DFT results

La-Mo compound LaMo<sub>5</sub> (space group P4/mmm, tetragonal)
functional: LDA+U+SOC
electronic DOS in a window of about ±0.2 eV centered on the Fermi energy: 1.029 states/eV per atom

Rh<sub>3</sub>Ag<sub>2</sub>Sb (rhodium silver antimonide) (space group P-3m1, trigonal), (0001)-plane biaxial strain: +2.4%
functional: r²SCAN
electronic DOS in a window of about ±0.2 eV centered on the Fermi energy: 0.881 states/eV per atom
strain energy: 17.67 meV atom⁻¹
average in-plane stress (tensile positive): 7.155 GPa

Nb<sub>4</sub>C<sub>3</sub>N (space group Cmmm, orthorhombic)
functional: HSE
electronic DOS in a window of about ±0.2 eV centered on the Fermi energy: 0.236 states/eV per atom

K<sub>2</sub>SnTaO<sub>6</sub> (potassium tin tantalum oxide) (space group Fm-3m, cubic)
functional: r²SCAN
electronic DOS in a window of about ±0.2 eV centered on the Fermi energy: 0.504 states/eV per atom